Calculated properties

| formula | symmetry | theory | result |
|---|---|---|---|
| MgIrCuGa intermetallic | F-43m, cubic | r²SCAN | mean Bader charge (Mg) 1.61 e; mean Bader charge (Ir) -1.83 e; mean Bader charge (Cu) -0.20 e; mean Bader charge (Ga) 0.41 e |
| magnesium gold germanide Mg5Au2Ge | Pbam, orthorhombic | r²SCAN | mean Bader charge (Mg) 1.55 e; mean Bader charge (Au) -2.58 e; mean Bader charge (Ge) -2.58 e |
| titanium gallium nitride Ti7GaN2 | Fm-3m, cubic | r²SCAN | mean Bader charge (Ti) 0.83 e; mean Bader charge (Ga) -1.66 e; mean Bader charge (N) -2.08 e |
| YRhAg2 intermetallic | I4/mmm, tetragonal | r²SCAN | mean Bader charge (Y) 1.65 e; mean Bader charge (Rh) -0.96 e; mean Bader charge (Ag) -0.35 e |
| CaNiAs2O7 | P21/c | r2SCAN+U | mean Bader charge (Ca) 1.67 e; mean Bader charge (Ni) 1.41 e; mean Bader charge (As) 2.84 e; mean Bader charge (O) -1.25 e |
| RaCl2 (radium chloride) | Fm-3m, cubic | r2SCAN+rVV10 | mean Bader charge (Ra) 1.66 e; mean Bader charge (Cl) -0.83 e |
| AlLiOS | Pmc21, orthorhombic | r²SCAN | mean Bader charge (Li) 0.90 e; mean Bader charge (Al) 2.48 e; mean Bader charge (O) -1.74 e; mean Bader charge (S) -1.64 e |
| lithium niobium oxide Li7Nb8O24 | P1, triclinic | r²SCAN | mean Bader charge (Li) 0.91 e; mean Bader charge (Nb) 2.88 e; mean Bader charge (O) -1.22 e |